Experimentally, LuVO4 (I41/amd) has a band gap of 3.8 eV (single crystal). According to r2SCAN+D4, zircon-type LuVO4 (space group I41/amd) has a computed bandgap of 3.3 eV.

According to DD-r2SCANH with spin-orbit coupling, Tl2Ti2O7 (space group C2/m) has a computed bandgap of 3.8 eV.

At the DD-r2SCANH with spin-orbit coupling level, BaMg₂Si₂O₇ (space group C2/c, no. 15) shows a computed bandgap of 8.6 eV.

At the hybrid DFT (HSE06) level, Cu₂BeGeS₄ (space group I4̄2m, no. 121) shows a computed bandgap of 1.6 eV.